DFT results

Compound	Space group	System	Theory	Remark	Result	measured
Hf2PdAg	P4/mmm	-	HSE06 hybrid DFT	-	lowest optical phonon at the zone centre (negative if imaginary) 34.33 cm⁻¹	-
GeSe₂	P4₁2₁2, No. 92	-	PET-MAD-S 1.6 (machine-learned potential)	-	lowest optical phonon at the zone centre (negative if imaginary) 27.96 cm⁻¹	-
TaIrRhZn	I-4m2, No. 119	-0.75% uniaxial strain along [001]	r2SCAN meta-GGA	-	lowest optical phonon at the zone centre (negative if imaginary) 135.8 cm⁻¹	-
Rb₂VCl₃F	Immm, No. 71	-	MACE-MPA-0 (machine-learned potential)	not the ground state	lowest optical phonon at the zone centre (negative if imaginary) 39.10 cm⁻¹	-
SnMgSe2	P63mc	+1.6% uniaxial strain along [1-100]	BEEF-vdW	doubtful: the differences between the cells may be largely numerical noise or rounding	lowest optical phonon at the zone centre (negative if imaginary) 15.43 cm⁻¹	-
In3Al3Sb2As4	P3m1	at 4 GPa	PET-OMAD-S+D3(BJ) (machine-learned potential)	-	lowest optical phonon at the zone centre (negative if imaginary) 22.74 cm⁻¹	-
WPd₂	Immm, No. 71	+1% biaxial strain in the (001) plane	HSEsol	-	lowest optical phonon at the zone centre (negative if imaginary) 117.6 cm⁻¹	-
Mg2Al2S3Te2	P-3m1	-2.4% biaxial strain in the (0001) plane, other dimensions held	rVV10	-	lowest optical phonon at the zone centre (negative if imaginary) 33.02 cm⁻¹	-
BaSr₂Bi₂	P-3m1, No. 164	-	r2SCAN meta-GGA	-	lowest optical phonon at the zone centre (negative if imaginary) 50.78 cm⁻¹	-
hcp Au	P6₃/mmc, No. 194	-	DFT-LDA	-	lowest optical phonon at the zone centre (negative if imaginary) 40.38 cm⁻¹	-
SnB2TiS6	R-3	+0.5% biaxial strain in the (0001) plane	r2SCAN meta-GGA	-	lowest optical phonon at the zone centre (negative if imaginary) 46.87 cm⁻¹	-
ordered Ge₁.₅Si₁.₅C	Pmm2, No. 25	at 1.5 GPa	DFT (PBEsol)	-	lowest optical phonon at the zone centre (negative if imaginary) 79.39 cm⁻¹	-
ordered Cs₀.₅Rb₀.₅AuF₄	Imm2, No. 44	-	r2SCAN meta-GGA	-	lowest optical phonon at the zone centre (negative if imaginary) 37.77 cm⁻¹; mean electronic relative permittivity 2.479; long-wavelength refractive index (mean over directions) 1.574	-
ordered MgS₀.₂₅Te₀.₇₅	R3m, No. 160	-	DFT (PBEsol)	-	lowest optical phonon at the zone centre (negative if imaginary) 28.36 cm⁻¹	-
LaSF	P4/nmm	-	DFT (PBEsol)	-	lowest optical phonon at the zone centre (negative if imaginary) 90.07 cm⁻¹; mean lattice thermal conductivity at 300 K 4.915 W/(m K); lattice thermal conductivity across the c axis at 300 K 5.064 W/(m K); lattice thermal conductivity along the c axis at 300 K 4.618 W/(m K); mean lattice thermal conductivity at 300 K with a single isotope of each element 4.921 W/(m K)	-
NbNiSn	F-43m, No. 216	-	MACE-MPA-0 (machine-learned potential)	-	lowest optical phonon at the zone centre (negative if imaginary) 194.9 cm⁻¹	-
AgCuGa₂Te₃S	Cm, No. 8	+3% biaxial strain in the (001) plane	DFT (PBEsol)	-	lowest optical phonon at the zone centre (negative if imaginary) 43.81 cm⁻¹	-
SiS₂	P3₂21, No. 154	-	r2SCAN meta-GGA	-	lowest optical phonon at the zone centre (negative if imaginary) 64.25 cm⁻¹; mean electronic relative permittivity 5.389; long-wavelength refractive index (mean over directions) 2.321; birefringence (extraordinary less ordinary index) 0.117	-
Mg₃Cd₂ZnS₆	P-4m2, No. 115	-	PET-OMat-S (machine-learned potential)	-	lowest optical phonon at the zone centre (negative if imaginary) 42.52 cm⁻¹; mean lattice thermal conductivity at 300 K 8.255 W/(m K); lattice thermal conductivity across the c axis at 300 K 9.582 W/(m K); lattice thermal conductivity along the c axis at 300 K 5.602 W/(m K); mean lattice thermal conductivity at 300 K with a single isotope of each element 8.525 W/(m K)	-
Na₂AgAsO₄	I-4, No. 82	-	BEEF-vdW	doubtful: the result may have an error that comes from the set-up or the analysis	lowest optical phonon at the zone centre (negative if imaginary) -129.7 cm⁻¹	-
SrYNO	P4/mmm, No. 123	-	SevenNet-0 (machine-learned potential)	-	lowest optical phonon at the zone centre (negative if imaginary) -148.7 cm⁻¹	-
ordered Mg₀.₂Cd₀.₄Hg₀.₄Te	R3m, No. 160	+2% biaxial strain in the (0001) plane	PET-OMat-S+D3(BJ) (machine-learned potential)	-	lowest optical phonon at the zone centre (negative if imaginary) 15.67 cm⁻¹	-
Cr2Rh	Fd-3m	-	rev-vdW-DF2	-	lowest optical phonon at the zone centre (negative if imaginary) 149.1 cm⁻¹	-
Ti₃Co₂Ir₃	P-62m, No. 189	-1.2% uniaxial strain along [0001]	r2SCAN meta-GGA	-	lowest optical phonon at the zone centre (negative if imaginary) 86.48 cm⁻¹	-
HfScZn₂	Fm-3m, No. 225	on the lattice of HfTiZn2	r2SCAN meta-GGA	-	lowest optical phonon at the zone centre (negative if imaginary) 164.0 cm⁻¹; electron-phonon coupling constant λ 0.290; electrons' mean free path at 300 K 4.475 nm	-
Li₂TlPO₄	I-42m, No. 121	-	r2SCAN meta-GGA	-	lowest optical phonon at the zone centre (negative if imaginary) 52.92 cm⁻¹; mean electronic relative permittivity 3.452; long-wavelength refractive index (mean over directions) 1.858; birefringence (extraordinary less ordinary index) -0.019	-
LaTaSe₄	Cmc2₁, No. 36	-	MACE-MPA-0 (machine-learned potential)	-	lowest optical phonon at the zone centre (negative if imaginary) 26.06 cm⁻¹	-
Rh2PdZn3	P4/mmm	-0.5% biaxial strain in the (100) plane	PET-OMat-S (machine-learned potential)	-	lowest optical phonon at the zone centre (negative if imaginary) 98.82 cm⁻¹	-
kesterite Cu₂ZnSnSe₄	I-4, No. 82	-2% biaxial strain in the (001) plane	DFT (PBEsol)	-	lowest optical phonon at the zone centre (negative if imaginary) 58.44 cm⁻¹; mean lattice thermal conductivity at 300 K 7.637 W/(m K); lattice thermal conductivity across the c axis at 300 K 7.544 W/(m K); lattice thermal conductivity along the c axis at 300 K 7.823 W/(m K); mean lattice thermal conductivity at 300 K with a single isotope of each element 7.766 W/(m K)	unstrained Cu2ZnSnSe4 (I-4): thermal conductivity = 3.2 W/(m K)
ZrCuAl2	P4/mmm	-	PET-MAD-S 1.6 (machine-learned potential)	-	lowest optical phonon at the zone centre (negative if imaginary) 105.9 cm⁻¹	-
CsCl-type PdAl	-	+1.2% biaxial strain in the (001) plane	DFT (PBEsol)	doubtful: the k-mesh, or the interpolation on it, may be too coarse	lowest optical phonon at the zone centre (negative if imaginary) 232.2 cm⁻¹	-
bismite (Bi₂O₃)	-	at 10 GPa	DFT (PBEsol)	-	lowest optical phonon at the zone centre (negative if imaginary) 43.32 cm⁻¹; mean electronic relative permittivity 7.501; long-wavelength refractive index (mean over directions) 2.739	Bi2O3 (monoclinic, P21/c) at ambient pressure: refractive index = 2.45 (at 589 nm, only one index listed)